DFT results

| crystal | space group | case | functional | remark | result |
|---|---|---|---|---|---|
| hexagonal La2O3 | P-3m1 | Ge on La's site next to interstitial O, charge 0, spin 1/2, about C1 symmetry, nucleus: La with 7 O at 2.36 to 2.72 Å, 2.49 Å from the atom with the most spin | hybrid DFT (HSE06) | this charge is never the stable one; the isotropic part lacks core polarization | isotropic hyperfine constant a$_{iso}$ of ¹³⁹La 69.4 MHz; lanthanum-139 axial hyperfine parameter b (with A∥ = a + 2b) 27.7 MHz |
| a-Ga-Zn-O (cation ratio Ga:Zn = 2:1) | - | O atom (bonded to 1 Ga and 2 Zn at 1.81 to 2.04 Å), defect-free, quenched sample 7 | DFT (r2SCAN) | such values missed their lab check; a learned potential made the glass; the sign means little, as η is near 1 | nuclear quadrupole coupling constant C_Q of ¹⁷O 3.40 MHz; η (EFG) 0.94 |
| MoP (molybdenum phosphide) | P$\bar{6}$m2 | Cl at a vacancy trap on the P sublattice, Cl next to 6 Mo and 2 P | r2SCAN+rVV10 on rescaled r2SCAN geometries | not checked against measurements | binding energy E$_{b}$ between the vacancy and the Cl interstitial (zero-point vibrations omitted, positive if binding is favourable) 6.70 eV; vacancy trap binding energy for the chlorine interstitial (attraction positive, r2SCAN ZPVE included) 6.73 eV |
| α-cristobalite SiO2(101) with 4.9 single silanols per nm² | - | reaction In-O-H* + Zr(NMe2)4 → In-O-Zr(NMe2)3* + HNMe2 (next cycle's ligand exchange; following O-H* + InMe3 → O-InMe2* + CH4 and then O-InMe2* + H2O → O-InMe(OH)* + CH4 and then O-InMe(OH)* + H2O → O-In(OH)2* + CH4; the grafted In is bonded to one O and one OH of the surface), 1.63 nm² cell | r2SCAN+rVV10 | the starting surface has a lower form | highest occupied level of the slab relative to the vacuum level after the reaction and removal of any gaseous product -5.17 eV; vacuum-referenced LUMO level of the slab after the step and desorption of any gaseous product -1.50 eV; post-step minus pre-step surface dipole moment per cell (outward positive, any released gas excluded) 0.95 e Å |
| Cl diffusion along the coincidence interface of Rh(111) with N-terminated TiN(111) | - | matched at 16:13 surface cells, rotated by 13.9°, TiN strained by -0.4% and -0.4% | DFT (r2SCAN) | this method missed its lab check; an idealized interface | Q along [$\bar{1}$01] (formation + migration) 1.81 eV; Q along [1$\bar{2}$1] (formation + migration) 1.81 eV; change in diffusion activation energy from bulk to boundary (direction of lowest activation energy) -0.92 eV; minimum Q$_{gb}$ plus segregation energy, relative to lattice diffusion -2.44 eV |
| β-silicon nitride | P6$_{3}$/m | nearest-neighbor $\mathrm{O_{N}}$–$\mathrm{Hf_{Si}}$ pair, charge +1, on the N site with 3 Si at 1.73 Å, atom: Hf with 4 N at 1.97 to 2.76 Å and 1 O at 2.04 Å, part of the defect | r2SCAN ΔSCF | such values missed their lab check, which had only other elements; the frozen core may make Hf's shifts 10 to 20% too large | Hf 4f core-level shift with respect to Hf_Si in the 0 charge state 1.17 eV; Hf 4f initial-state CLS vs. Hf_Si (q = 0) 1.17 eV; final-state component of the Hf 4f CLS (vs. Hf_Si with q = 0) 0.00 eV |
| monoclinic HfO2 | P21/c | Si on Hf's site next to Zr on Hf's site, charge -1, spin 1/2, about C1 symmetry, nucleus: O with 1 Si at 1.67 Å and 2 Hf at 2.11 to 2.19 Å, 1.67 Å from the atom with the most spin | r2SCAN on HSE06 geometries | - | nuclear quadrupole coupling constant of ¹⁷O -3.20 MHz; net unpaired spin inside the atomic Voronoi polyhedron 0.051 electrons |
| amorphous InGaZnO_x (In/Ga/Zn molar ratio 2/1/3) | - | O atom (bonded to 1 In, 1 Ga and 1 Zn; 3.94 Å from the defect) at an O vacancy holding two H (charge 0; as two H on metals; the missing O was bonded to 2 In and 2 Zn; nearest metals In at 2.2 Å, In at 2.2 Å, Zn at 2.4 Å, Zn at 3.1 Å and Zn at 3.1 Å) | DFT (r2SCAN) | not checked against measurements; a learned potential made the glass; with the core hole its sign may differ | ΔE$_{B}$(O 1s, initial state) with respect to the pristine-film O average 0.02 eV; initial-state O 1s core-level binding energy shift relative to the same atom in the defect-free structure -0.04 eV |